First-principles data

## bixbyite In₂O₃ (Ia3̄), Mo incorporated on the In sublattice, charge +1, spin 1, on the In site with 6 O at a mean 2.19 Å, about C2 symmetry, nucleus: In with 6 O at 2.11 to 2.24 Å, 3.85 Å from the atom with the most spin, mean of 2 alike
PBEsol on HSE06 geometries results
NQCC of ¹¹⁵In: -137 MHz
atomic spin population (Voronoi partitioning): 0.002 electrons